| Formula | Space group | Method | Remark | Result |
|---|---|---|---|---|
| tetragonal Ag2BiGaS4 (silver bismuth gallium sulfide) | I-42m | PBEsol | - | lowest optical phonon at the zone centre (negative if imaginary) 25.22 cm⁻¹ |
| monoclinic SrCa4MgSe6 (strontium calcium magnesium selenide) | C2/m | PBEsol | - | formation energy -1.89 eV per atom |
| tetragonal ordered CaCd0.5Zn0.5Se2 | I-42m | PBEsol | - | computed smallest direct gap 1.672 eV |
| tetragonal Fe2ZnSi (iron zinc silicide) | P4/mmm | PBEsol | - | density 7.765 g/cm³; mean distance to the nearest neighbour 2.386 Å; lattice constant a 2.764 Å; lattice constant c 5.741 Å; mean distance from the Zn site to its 14 nearest neighbours 2.635 Å |
| Ag2GeSSe2 | Cmc21 | PBEsol+D3(BJ) | doubtful: it includes the strain energy of another functional's geometry | formation energy -0.10 eV per atom |
| orthorhombic Hg1 Pb3 S3 Se1 | Pmmm | r2SCAN | - | formation energy -0.48 eV per atom |
| triclinic Mn-Rh-Au compound MnRh4Au | P-1 | HSE06 | - | net magnetic moment 0.66 μB per atom |
| cubic La6BiSe8 (lanthanum bismuth selenide) | Fm-3m | HSE06 | - | lowest optical phonon at the zone centre (negative if imaginary) 51.21 cm⁻¹ |
| monoclinic BaSr2MgTe4 (barium strontium magnesium telluride) | P2/m | PBEsol | - | transverse speed of sound in a polycrystal 1.996 km/s; elastic Debye temperature 201.7 K |
| tetragonal Mo-Al compound Mo4Al | I4/m | PET-OMat-S (machine-learned potential) | - | lowest optical phonon at the zone centre (negative if imaginary) 175.7 cm⁻¹ |
| orthorhombic Ag2 Al2 Ni1 Rh1 Ti2 | Fmm2 | r2SCAN | - | volume 15.1 Å³ per atom |
| RbYIn2I6 | R3 | PBEsol | - | hole mass (harmonic mean over directions) 0.658 m_e |